r2SCAN predicts that S at the Cu(111)/TaN(0001) coincidence interface with Ta-terminated WC-type TaN (one solute per 0.66 nm² of interface, lattice-matched at 4:3 surface cells with a 30° twist, mismatch strain of -0.6% and -0.6% taken up by TaN) (remark: this method missed its lab check; an idealized interface, with no sites tried inside the TaN; the host has moments that may be an artifact; the conductor would break within itself first) has a Rice-Wang embrittlement energy per solute atom, signed negative for embrittlers and positive for cohesion enhancers, solute ending up on the TaN fracture surface of -3.67 eV and a change in work of separation per unit area, solute on the TaN fracture surface of -0.89 J/m².
scalar-relativistic r²SCAN predicts that a pair of neutral P and Rb atoms in vacuum (lowest-energy electronic solution found, head-on encounter, energy as E_CM) (remark: not checked against measurements) has a distance of closest approach at 1000 eV of 0.520 Å and a distance of closest approach at 3000 eV of 0.3428 Å.
r2SCAN predicts that an O atom (bonded to 1 Ga and 2 Zn; to 1 Ga and 3 Zn without the defect; 3.86 Å from the defect) at interstitial H (charge -1; as a hydroxyl; nearest metals Zn at 2.5 Å, Zn at 2.7 Å, Zn at 2.8 Å, Ga at 2.9 Å and Ga at 3.0 Å) in amorphous Ga-Zn oxide (Ga:Zn = 1:2) (remark: such values missed their lab check; a learned potential made the glass; it may ionize in a larger cell; metals trap two of the electrons, and in HSE06 such forms are almost never as stable as charge +1) has a C_Q (e²qQ/h) of ¹⁷O of 4.55 MHz and an EFG tensor asymmetry of 0.75.
ωB97M-V//r²SCAN+rVV10 predicts that the reaction [C5H7O2]* + Mo(cht)(CO)3 → [C5H7O2]Mo(cht)(CO)2* + CO (Mo(cht)(CO)3 = tricarbonyl(cycloheptatriene)molybdenum) at a full inhibitor layer of acetylacetone (enol) (bound by Hacac + NH2* → C5H7O2* + NH3; 3.4 per nm²) on NH2/NH-terminated amorphous Si3N4 (4.3 NH2/nm², 4.3 NH/nm²) (1.16 nm² supercell) (remark: not checked against measurements; an unconfirmed saddle; its edge-sharing tetrahedra may be unusually reactive; one patch of a glass that a learned potential made; the slab has a lower form) has a transition-state energy referenced to the reactants at infinite separation of 0.86 eV and a surface reaction barrier starting from the adsorbed state of 1.54 eV.